Calculated properties

| Formula | Symmetry | Case | Method | Remark | Result |
|---|---|---|---|---|---|
| monoclinic ZrO2 | - | F on the O site paired with Ge on the Zr site, charge -1, on the O site with 3 Zr at 2.05 to 2.16 Å, atom: F with 2 Zr at 2.08 to 2.21 Å, 1 Ge at 2.38 Å and 1 O at 2.47 Å, part of the defect | r²SCAN | - | ground-state q_Bader(F) -0.79 e |
| fluorinated α-Al2O3(1-102), with 8.2 terminal F and 8.2 bridging F per nm² | - | surface F atom (bonded to Al; level with the surface's top heavy atom; one of 10 alike) | r²SCAN on r²SCAN+rVV10 geometries | the surface is metastable, as it has a lower form | ground-state partial charge on F from Bader analysis -0.82 e; QTAIM charge of F in the presence of the core hole, including the hole's charge 0.03 e |
| pristine (-111) facet of m-HfO2 | - | F atom (bonded to C; one of 6 alike) of intact adsorbed octafluorocyclobutane, adsorption density 0.76 nm⁻² | r²SCAN on r²SCAN+rVV10 geometries | - | ground-state partial charge on F from Bader analysis -0.65 e; QTAIM charge of F in the presence of the core hole, including the hole's charge 0.08 e; number of electrons gained by the adsorbate on core-hole formation from Bader analysis, which overestimates the charge transfer 0.07; difference between the highest and lowest initial-state F 1s shifts of like atoms 0.26 eV |
| H-terminated Si(100)-(2×1) (one H per dimer atom) | - | F atom (bonded to Si of the surface; one of 3 alike) of reacted ClF3 (split into Cl (on Si) and 3 × F (on Si)), adsorption density 0.85 nm⁻² | r²SCAN on r²SCAN+rVV10 geometries | other products may be lower | ground-state partial charge on F from Bader analysis -0.86 e; QTAIM charge of F in the presence of the core hole, including the hole's charge -0.06 e; number of electrons gained by the adsorbate on core-hole formation from Bader analysis, which overestimates the charge transfer 0.16; difference between the highest and lowest initial-state F 1s shifts of like atoms 0.24 eV |
| Rh(111) (clean surface) | - | F atom (bonded to W, and to Rh of the surface; one of 3 alike) of intact adsorbed WF6, adsorption density 1.01 nm⁻² | r²SCAN on r²SCAN+rVV10 geometries | - | ground-state partial charge on F from Bader analysis -0.65 e; QTAIM charge of F in the presence of the core hole, including the hole's charge -0.02 e; number of electrons gained by the adsorbate on core-hole formation from Bader analysis, which overestimates the charge transfer 0.56; difference between the highest and lowest initial-state F 1s shifts of like atoms 0.07 eV |
| am-SiO2 with a surface OH concentration of 4.1 per nm² | - | F atom (in FXe; bonded to Xe) of reacted XeF2 (split into FXe (on O) and F (on Si)), adsorption density 0.69 nm⁻² | r²SCAN on r²SCAN+rVV10 geometries | one small patch, and a learned potential made the glass; the surface is metastable, as it has a lower form; other products may be lower; less sure, as electrons probably drifted into a level that the hole pulls down | QTAIM charge of F in the presence of the core hole, including the hole's charge 0.04 e; number of electrons gained by the adsorbate on core-hole formation from Bader analysis, which overestimates the charge transfer 0.39 |
| bare NiAl(110) | - | F atom (bonded to C; one of 2 alike) of intact adsorbed CF2, coverage 1.08 per nm² | r²SCAN on r²SCAN+rVV10 geometries | at best metastable, as a reacted form is lower | ground-state partial charge on F from Bader analysis -0.68 e; QTAIM charge of F in the presence of the core hole, including the hole's charge 0.01 e; number of electrons gained by the adsorbate on core-hole formation from Bader analysis, which overestimates the charge transfer 0.79 |
| W(110) (clean surface) | - | F atom (bonded to Mo; one of 3 alike) of intact adsorbed MoF6, adsorption density 0.88 nm⁻² | r²SCAN on r²SCAN+rVV10 geometries | partly dissociated, with a bond stretched by over 18%; at best metastable, as a reacted form is lower | ground-state partial charge on F from Bader analysis -0.60 e; QTAIM charge of F in the presence of the core hole, including the hole's charge 0.02 e; number of electrons gained by the adsorbate on core-hole formation from Bader analysis, which overestimates the charge transfer 0.72; difference between the highest and lowest initial-state F 1s shifts of like atoms 0.34 eV |
| Ru(0001) surface with a 1/4 ML p(2×2) oxygen adlayer in hcp hollow sites | - | F atom (in F3S, which has no bond to the surface; bonded to S; one of 3 alike) of reacted SF6 (split into F3S (with no bond to the surface) and 3 × F (on Ru)), adsorption density 0.99 nm⁻² | r²SCAN on r²SCAN+rVV10 geometries | other products may be lower | ground-state partial charge on F from Bader analysis -0.66 e; difference between the highest and lowest initial-state F 1s shifts of like atoms 0.49 eV |
| Al3Nb | I4/mmm | interstitial F, ground-state configuration, F adjacent to 2 Al and 1 Nb | r²SCAN | - | Bader charge on F -1.04 e; F Bader volume 9.5 Å³ |
| clean GaN(10-10) surface | - | F atom (bonded to Ga of the surface) of reacted HF (split into F (on Ga) and H (on N)), adsorption density 1.01 nm⁻² | r²SCAN on r²SCAN+rVV10 geometries | other products may be lower | ground-state partial charge on F from Bader analysis -0.75 e; QTAIM charge of F in the presence of the core hole, including the hole's charge 0.02 e; number of electrons gained by the adsorbate on core-hole formation from Bader analysis, which overestimates the charge transfer 0.23 |
| hydroxylated anatase TiO2(001), with 4.7 terminal OH per nm² | - | F atom (in F5Mo; bonded to Mo; one of 3 alike) of reacted MoF6 (split into F5MoO (with O from the slab, on Ti) and F (on Ti)), coverage 0.78 per nm² | r²SCAN on r²SCAN+rVV10 geometries | the real surface's full reconstruction is left out; other products may be lower; less sure, as electrons probably drifted into a level that the hole pulls down | QTAIM charge of F in the presence of the core hole, including the hole's charge 0.06 e; number of electrons gained by the adsorbate on core-hole formation from Bader analysis, which overestimates the charge transfer 0.25 |